MACE-MPA-0+D3(BJ) (machine-learned potential) gives trigonal BiGa2N3 (P3m1, no. 156) a bulk elastic modulus of 133 GPa.
DFT (PBEsol) predicts that rhombohedral BaMgTi2O6 (R3m, no. 160) has a lowest zone-centre optic mode frequency (negative when imaginary) of -171.1 cm⁻¹.
DFT (PBEsol) predicts that monoclinic ZrPt7Si5Ge3 (Pm, no. 6) has a formation enthalpy of -0.61 eV per atom.
Stillinger-Weber (force field) predicts that monoclinic Cd3HgZnSe5 (Cm, no. 8) (ordering with Cm symmetry, 67% of pairs unlike) has an atomic volume of 26.7 A^3/atom.
DFT (PBE) gives MnSi2 (I4/mcm) a density of electronic states g(E) within roughly 0.2 eV on either side of the Fermi level of 0.603 states/eV per atom.
DFT (PBE) predicts that Y6ScGaN8 (C2/m) (+1% uniaxial strain along [001], other dimensions held) has a mean nearest-neighbor separation of 2.362 angstrom, a d_min(Y–first shell) of 2.374 angstrom and a maximum distance from Y to its first-shell neighbors of 2.485 angstrom.
DFT (r2SCAN) predicts that orthorhombic Na9Ga4 (Cmcm, no. 63) ((001)-plane biaxial strain: +1%) has an atomic volume of 26.3 A^3/atom.
mBJ predicts that HAlO2 (Cmc21) (+0.8% biaxial strain in the (010) plane) has a calculated band gap of 7.65 eV.
DFT (PBEsol) gives Cu2NiSn (Pm) (-0.5% uniaxial strain along [100]) a unit cell dimension a of 4.651 angstrom, a b-axis length of 4.278 angstrom, a cell length c of 5.334 angstrom, a density ρ of 9.529 g/cm3, a mean nearest-neighbor separation of 2.577 angstrom and a d_min(Cu–first shell) of 2.537 angstrom.
DFT (PBEsol) predicts that a two-dimensional crystal of SnSeS has an E_vac − E_CBM of 5.42 eV.
optB88-vdW gives rhombohedral PbGeCl2I2 (R-3m, no. 166) a harmonic mean of the directional hole effective masses of 1.593 m₀.
PET-OMAD-S (machine-learned potential) predicts that orthorhombic NaSrTa2O6 (Cmmm, no. 65) ((001) biaxial strain, ε∥ = +2%, ε⊥ = 0) (remark: doubtful) has a strain-induced change in total energy of 11.50 meV atom⁻¹ and a mean in-plane stress σ∥ (positive = tensile) of 7.697 GPa.